Crystal & Symmetry & Theory & Bulk modulus [GPa] \\
\hline
FeCo₃B₄ (iron cobalt boride) & Pm & DFT-r2SCAN & 294 \\
Cd4Al6O13 & I-43m & r2SCAN+rVV10 & 119 \\
L12-ordered Au₃Cu & - & DFT-r2SCAN & 155 \\
Nb₃C (niobium carbide) & Pmmn & DFT-r2SCAN & 206 \\
SnP3 & R-3m & DFT-PBEsol & 50 \\
NaIn5S8 & F-43m & r2SCAN+rVV10 & 67 \\
AlSiS & R-3m & r2SCAN+rVV10 & 43 \\
LaTiNbO6 & P312 & DFT-r2SCAN & 148 \\